DFT results

## chromium ditelluride (C2/m), spins 120° spiral
WC results
remark: doubtful
energy relative to the ferromagnetically initialized state: 51.52 meV per Cr atom

## CrNiSi (Pnma), spins up-down-up-down
HSE06 results
remark: doubtful: it includes the strain energy of another functional's geometry
energy relative to the ferromagnetically initialized state: 87.64 meV per Cr atom